formula, system, method, remark, result
an O vacancy with added 2 F near the interface of monoclinic HfO2(001) on amorphous SiO2, 6.2 Å into the amorphous SiO2 from interface 1, HISS, one site in one model; not checked against measurements, energy released on binding 2 free F atoms at constant charge 0 10.50 eV; binding energy (positive if bound) relative to 2 free F atoms (Fermi level at the CBM of monoclinic HfO2) 10.50 eV
ordinary Si-Si bond with 2 additional fluorine atoms close to the interface between SiO2 and Si0.5Ge0.5(001) coherently strained to Si, "within Si0.5Ge0.5, 1.6 Å from interface no. 1", r2SCAN, one site in one model; its depth differs with its charge; not checked against measurements, "energy released on binding 2 free F atoms at constant charge 0 9.81 eV; binding energy of 2 F atoms with respect to free atoms, positive for bound, Fermi level at the Si0.5Ge0.5 valence-band edge 9.81 eV; binding energy relative to 2 atomic F (positive if bound), Fermi level at the center of the Si0.5Ge0.5 bandgap 9.81 eV; binding energy of 2 F atoms with respect to free atoms, positive for bound, Fermi level at the Si0.5Ge0.5 conduction-band edge 9.81 eV"
an O vacancy with added 2 F near the interface of amorphous La2O3 on amorphous HfO2, 0.5 Å into the amorphous HfO2 from interface 1, HSE06, one site in one model; a lower structure may be missing; includes a wider rearrangement of the stack; its depth differs with its charge; not checked against measurements, "energy released on binding 2 free F atoms at constant charge +2 8.42 eV; total energy gain from adding 2 free F atoms, with the Fermi level at the top of the valence band of amorphous La2O3 9.63 eV"
V_O–2F complex near the a-Al2O3/β-Ga2O3(-201) interface, site 1.1 Å deep in the β-Ga2O3 layer from interface 1, r2SCAN, one site in one model; includes a wider rearrangement of the stack; not checked against measurements, energy released on binding 2 free F atoms at constant charge +2 7.15 eV; binding energy (positive if bound) relative to 2 free F atoms (Fermi level at the VBM of β-Ga2O3) 7.15 eV